Calculated properties

At the r²SCAN level, the (001) surface of ErRuSi (space group Pnma) (ending in Er over Si) shows a work function of 2.83 eV.
At the HSE06 level, a phosphorus interstitial in chalcopyrite-type ZnGeP2 shows a transition level above valence band (+1/0) of 0.97 eV, a transition level below conduction band (+1/0) of 0.92 eV, a transition level above valence band (0/-1) of 1.02 eV and a transition level below conduction band (0/-1) of 0.87 eV.
According to CCSD(T) embedded in RPA+, Au(i) migration in bixbyite In2O3 (charge state +3) (remark: this method missed its lab check) has a migration barrier (in all three dimensions) of 1.61 eV.
At the r2SCAN+rVV10 with HSE06 band edges level, a selenium interstitial in 2H-MoSe2 (space group No. 194) (remark: further charges may be stable) shows a transition level above valence band (0/-2) of 1.30 eV and a transition level below conduction band (0/-2) of 0.09 eV.
At the r2SCAN with HSE06 band edges level, Sr vacancy in SrCu2GeS4 (space group P3221) (in the growth that favours it most) (remark: further charges may be stable) shows a formation energy with Fermi level at valence band top (charge -2) of 2.98 eV.
According to r2SCAN+rVV10 with HSE06 band edges, a zirconium dopant on a bismuth site in bismuthinite (Bi2S3) (space group No. 62) (4c site (0.01, 0.25, 0.17), most favorable growth conditions for this defect) (remark: further charges may be stable) has a formation energy with Fermi level at valence band top (charge +2) of -1.25 eV, a formation energy with Fermi level at valence band top (charge +1) of -0.93 eV and a formation energy with Fermi level at valence band top (charge -1) of 2.91 eV.
At the r2SCAN with HSE06 band edges level, a copper interstitial in delafossite YCuO2 (space group No. 166) shows a transition level above valence band (+1/0) of 2.51 eV, a transition level below conduction band (+1/0) of 1.40 eV, a transition level above valence band (0/-1) of 2.85 eV and a transition level below conduction band (0/-1) of 1.06 eV.
According to PBE0, a complex of a scandium dopant on a hafnium site and a titanium dopant on a hafnium site in monoclinic HfO2 (remark: the host may rearrange around Sc_Hf–Ti_Hf(+1)) has a binding energy (positive if they attract) (Sc_Hf(0) + Ti_Hf(+1) → Sc_Hf–Ti_Hf(+1)) of 0.11 eV.
According to r2SCAN+rVV10 with HSE06 band edges, a thallium vacancy in TlLaGeSe4 (space group No. 61) (in the growth limit that most favours this defect) (remark: further charges may be stable) has a formation energy with Fermi level in mid gap of -0.03 eV.
According to r2SCAN with HSE06 band edges, a zinc vacancy in ordered ZnGe0.5Si0.5N2 (space group No. 4) (position 2a, x/a = 0.08, y/b = 0, z/c = 0.37) (remark: further charges may be stable) has a transition level above valence band (-1/-2) of 1.71 eV and a transition level below conduction band (-1/-2) of 2.45 eV.
At the r2SCAN with HSE06 band edges level, a nitrogen dopant on a phosphorus site in AlSiP (space group No. 156) (Wyckoff 1b, x = 1/3, y = 2/3, z = 0.09, at the chemical potential limit most favourable to the defect) shows a formation energy with Fermi level at valence band top (charge 0) of 1.78 eV.
According to r2SCAN with HSE06 band edges, a nickel dopant on a scandium site in AgScSe2 (space group No. 164) (in the growth limit that most favours this defect) has a formation energy with Fermi level at valence band top (charge -1) of 1.22 eV, a formation energy with Fermi level at valence band top (charge -2) of 2.75 eV and a formation energy with Fermi level at valence band top (charge -3) of 4.09 eV.